Calculated properties

Compound, System, Method, Remark, Unrelaxed removal energy of neutral SiCl (all atoms fixed) [eV]
"Si(100)-(2×1), with one H on each dimer atom, then modified (H replaced by Cl: 0.8 per nm²)", "recoil ejection of SiCl from the surface, kick along the outward normal to the group SiCl as a whole, which has 3 Si-Si bonds to the surface and whose Si lies 1.94 Å below the highest atom, 1.18 nm² cell at 0 K", r2SCAN+rVV10 on r2SCAN geometries, the same calculation in r2SCAN missed its lab check on differences between elements' cohesive energies, 6.63